1st TS of W-O scission in WO3 wet etching (etchant H2SO4, water solvent, cluster model WO2(OH)-OWO2OH), 3 further explicit waters, etchant at 1 mol/L, its parts already together, a path on which the metal first binds the new group; at this point: W-O forms by ωB97M-V/SMD//B3LYP-D4 => W–O(leaving group) Wiberg bond index 0.68, IAO charge on the central W atom 2.11 e, IAO charge on the leaving O -0.81 e
first transition state in the aqueous cleavage of the W-O bond of WO2(OH)-OWO2OH (a cluster model of WO3) by H2O2 (keeping its O-O bond), 3 further explicit waters, etchant at 1 mol/L, a path on which the metal first binds the new group; at this point: W-O forms by ωB97M-V/SMD//B3LYP-D4 => W–O(leaving group) Wiberg bond index 0.55, IAO charge on the central W atom 2.11 e, IAO charge on the leaving O -0.83 e
the second intermediate in the aqueous cleavage of the W-O bond of WO2(OH)-OWO2OH (a cluster model of WO3) by HF with H3O⁺, 3 further explicit waters, etchant at 1 mol/L, its parts already together, a path on which the metal first binds the new group; at this point: with the bond whole and a new group other than water on the metal by ωB97M-V/SMD//B3LYP-D4 => W–O(leaving group) Wiberg bond index 0.55, IAO charge on the central W atom 2.13 e, IAO charge on the leaving O -0.79 e, Wiberg bond index (WBI) for the new W-F bond 0.65
third transition state in the aqueous cleavage of the W-O bond of WO2(OH)-OWO2OH (a cluster model of WO3) by HO2⁻ (keeping its O-O bond), 3 further explicit waters, etchant at 1 mol/L, a path on which the metal first binds the new group; at this point: W-O breaks by ωB97M-V/SMD//B3LYP-D4 => W–O(leaving group) Wiberg bond index 0.05, IAO charge on the central W atom 2.07 e, IAO charge on the leaving O -0.83 e